Simulation summary

KNiMnF6 (space group Imma)
functional: r²SCAN+U
largest atomic moment: 3.30 μB
magnetisation: 0.00 T
lead of parallel spins over the best other order: -8.7 meV per magnetic atom

La2NiZrO6 (space group P21/c)
functional: PBE
largest atomic moment: 1.55 μB
magnetisation: 0.00 T
lead of parallel spins over the best other order: -13 meV per magnetic atom

BaMn2Te3 (space group Cmcm)
functional: r²SCAN
largest atomic moment: 4.51 μB
magnetisation: 0.00 T
lead of parallel spins over the best other order: -111 meV per magnetic atom

NaVF3 (space group Cc)
functional: r²SCAN+U
largest atomic moment: 2.22 μB
magnetisation: 0.00 T
lead of parallel spins over the best other order: -54.8 meV per magnetic atom

NaMnTiI7 (space group Cmc21)
functional: PBE
largest atomic moment: 4.19 μB
magnetisation: 0.00 T
lead of parallel spins over the best other order: -1 meV per magnetic atom

SrNi2F6 (space group I-42m)
functional: r²SCAN+U
largest atomic moment: 1.73 μB
magnetisation: 0.00 T
lead of parallel spins over the best other order: -62 meV per magnetic atom

FeNiRh3Sn (space group I4/mmm)
functional: r²SCAN
largest atomic moment: 3.43 μB
magnetisation: 0.80 T
size of the spin polarisation at Fermi level: 81 %
lead of parallel spins over the best other order: 1 meV per magnetic atom

ScMn4Zn4Ga4 (space group I4/mmm)
functional: r²SCAN
largest atomic moment: 3.48 μB
magnetisation: 0.00 T
size of the spin polarisation at Fermi level: 0.0 %
lead of parallel spins over the best other order: -63.2 meV per magnetic atom

Sc2CoNi3Si4 (space group P-4m2)
functional: r²SCAN
largest atomic moment: 0.89 μB
magnetisation: 0.10 T
size of the spin polarisation at Fermi level: 5 %
lead of parallel spins over the best other order: 11.1 meV per magnetic atom

inverse spinel CoFe2O4 (space group Imma)
functional: HSE06
largest atomic moment: 4.00 μB
magnetisation: 0.48 T
lead of parallel spins over the best other order: -198 meV per magnetic atom
measured: CoFe2O4 (spinel, Fd-3m): saturation magnetisation = 0.5 T (300 K)

Tl2Bi5O12 (space group P-1)
functional: r²SCAN
largest atomic moment: 0.15 μB
magnetisation: 0.04 T
size of the spin polarisation at Fermi level: 1 %
lead of parallel spins over the best other order: 4 meV per magnetic atom

CsCoPdF5 (space group Imma)
functional: r²SCAN+U
largest atomic moment: 2.64 μB
magnetisation: 0.00 T
lead of parallel spins over the best other order: -3 meV per magnetic atom

NaFeGaF6 (space group P42nm)
functional: r²SCAN
remark: the magnetic order is undecided
largest atomic moment: 3.46 μB
magnetisation: 0.43 T
lead of parallel spins over the best other order: 0.0 meV per magnetic atom

KFe2F7 (space group I4/mmm)
functional: PBE
largest atomic moment: 3.60 μB
magnetisation: 0.00 T
lead of parallel spins over the best other order: -168 meV per magnetic atom

MnCuP (space group Pnma)
functional: r²SCAN+rVV10
largest atomic moment: 3.77 μB
magnetisation: 0.00 T
size of the spin polarisation at Fermi level: 0.0 %
lead of parallel spins over the best other order: -303 meV per magnetic atom

Ni2VSe4 (space group C2/m)
functional: r²SCAN
largest atomic moment: 1.54 μB
magnetisation: 0.00 T
size of the spin polarisation at Fermi level: 0.0 %